formula  space group  system  theory  remark  result
cubic ScCu3Ba4O9  Pm-3n, #223  -  r2SCAN  -  mean on-site force constant Φii of Ba 117 N/m; mean on-site force constant Φii of Cu 257 N/m; mean on-site force constant Φii of Sc 198 N/m; mean on-site force constant Φii of O 134 N/m
Al2O3  Pbcn  electrons  HSE06 with spin–orbit coupling  -  Seebeck coefficient S at T = 600 K and doping concentration 1e+18 cm⁻³ -456 μV K⁻¹; Seebeck coefficient S at T = 600 K and doping concentration 1e+19 cm⁻³ -262 μV K⁻¹; Seebeck coefficient S at T = 600 K and doping concentration 1e+20 cm⁻³ -98 μV K⁻¹
tetragonal ZrZn6Ba6S14  I4/mcm, #140  -  r2SCAN+rVV10  -  highest phonon frequency ω_max 451 1/cm; average phonon frequency ⟨ω⟩ 175 1/cm; Debye temperature from the mean lattice vibrational frequency 335 K; widest gap in the phonon density of states 13 1/cm; zero-point vibrational energy 32.5 meV atom⁻¹; cv at 298 K 0.356 J/(g K)
trigonal barium tetragermanate  P321, #150  -  r2SCAN  -  band center of the strongest IR absorption 559 1/cm; infrared intensity IIR of the strongest IR-active phonon 1474 km/mol; summed IR intensity ΣI_IR 8813 km/mol; highest polar LO phonon frequency 901 1/cm
tetragonal TiHfN2  P4/mmm, #123  temperature: 600 K  r2SCAN  -  size of cubic forces relative to harmonic forces in per cent for classical thermal motion 18; four-phonon percentage of the total scattering rate of heat-carrying phonons 24; percentage of lattice thermal conductivity from wave-like tunnelling 1
monoclinic barium selenite  P21/m, #11  conduction electrons  HSE06 with spin–orbit coupling  -  Seebeck coefficient S at T = 600 K and doping concentration 1e+18 cm⁻³ -695 μV K⁻¹; Seebeck coefficient S at T = 600 K and doping concentration 1e+19 cm⁻³ -497 μV K⁻¹; Seebeck coefficient S at T = 600 K and doping concentration 1e+20 cm⁻³ -303 μV K⁻¹; Seebeck coefficient S at T = 600 K and doping concentration 1e+21 cm⁻³ -132 μV K⁻¹
elpasolite cesium sodium yttrium chloride  -  -  r2SCAN+rVV10  -  Cs root mean square displacement (1D RMSD) at 298 K 0.171 Å; Na root mean square displacement (1D RMSD) at 298 K 0.128 Å; Y root mean square displacement (1D RMSD) at 298 K 0.108 Å; Cl root mean square displacement (1D RMSD) at 298 K 0.185 Å
SrAg2SiSe4  I222  -  r2SCAN+rVV10  -  cell volume per atom 25 Å³/atom
Mg3HgO4  Cmmm  -  r2SCAN  -  E above hull 171 meV atom⁻¹; E_coh per atom 4.28 eV/atom; density 6.52 g/cm^3; energy of formation including the spin-orbit interaction -2.158 eV/atom
trigonal HgAsP  P3m1, #156  -  r2SCAN and r2SCAN+rVV10  signs depend on the cell's orientation  electrooptic constant r33 2.65 pm/V; electrooptic constant r13 -0.63 pm/V; electrooptic constant r22 -0.61 pm/V; electrooptic constant r51 -0.50 pm/V
orthorhombic CrAlPt2O8  Immm, #71  -  r2SCAN  -  net magnetization 0.1 μB per atom
orthorhombic bismuth selenochloride  Pnma, #62  -  r2SCAN+rVV10  -  cv at 298 K 0.224 J/(g K)
hexagonal Ge3Sb2O9  P63/m, #176  -  r2SCAN+rVV10  -  highest phonon frequency ω_max 928 1/cm; highest zone-center longitudinal optical phonon frequency 928 1/cm; average phonon frequency ⟨ω⟩ 378 1/cm; Debye temperature from the mean lattice vibrational frequency 726 K; widest gap in the phonon density of states 211 1/cm; zero-point vibrational energy 70.4 meV atom⁻¹
monoclinic TaLaCa2O6  Pc, #7  temperature: 300 K  r2SCAN  -  lattice thermal conductivity 1.7 W/mK; κL (isotopically pure) 1.7 W/mK; lattice thermal conductivity at a grain size of 100 nm 1.4 W/mK; thermal diffusivity of the lattice 0.71 mm²/s; constant-volume volumetric heat capacity ρc_v 2.45 MJ/(m³ K); heat-capacity-weighted phonon–phonon linewidth in per cent of frequency 4.7
SrIn2P2  P63/mmc  -  r2SCAN with spin–orbit coupling  The undoped crystal's own electrons and holes change the coefficient by 10 μV/K or more up to 10¹⁸ per cm³ at 900 K, and the second set's often at heavier doping and lower temperature too. Those values hang on the gap, and on giving electrons and holes the same relaxation time. r2SCAN usually makes a gap too narrow. HSE06 gives these bands a gap of 1.03 eV  undoped conductivity σ along lattice vector a divided by scattering time τ at 600 K 0.00063 ×10¹⁸ per Ω m s; undoped conductivity σ along lattice vector a divided by scattering time τ at 900 K 0.022 ×10¹⁸ per Ω m s; σc/τ (undoped, 600 K) 0.0015 ×10¹⁸ per Ω m s; σc/τ (undoped, 900 K) 0.045 ×10¹⁸ per Ω m s
alpha-Sn  Fd-3m  -  HSE06 with spin–orbit coupling  -  undoped Seebeck coefficient at 300 K -141 μV K⁻¹; undoped Seebeck coefficient at 600 K -134 μV K⁻¹; undoped Seebeck coefficient at 900 K -121 μV K⁻¹